α-quartz SiO2 in P3221, P on O's site, in its lowest form at each charge; DD-r²SCAN (remark: the spin is unsure; the supercell may bias an open shell's anisotropy; not checked against measurements); lowest eigenvalue of the elastic dipole tensor in charge state +1, with the Fermi level at the VBM (positive for lattice expansion) -1.0 eV; P_2 (principal elastic dipole components ordered P_1 ≤ P_2 ≤ P_3, positive = expansive), q = +1, E_F = E_VBM 2.8 eV; largest principal elastic dipole component, q = +1, Fermi level referenced to and set at the VBM (positive sign for lattice dilation) 12.8 eV
S substituting for Si at the Σ5 (310)[001] symmetric tilt grain boundary in fluorite NiSi2, one solute atom per 0.92 nm²; RPBE (remark: not checked against measurements; the fracture surfaces are metastable; the cut leaves faces that lie above the crystal's plain ones); Rice-Wang change in work of separation per solute atom, solute at its most stable site on either fracture surface (negative if embrittling) -1.59 eV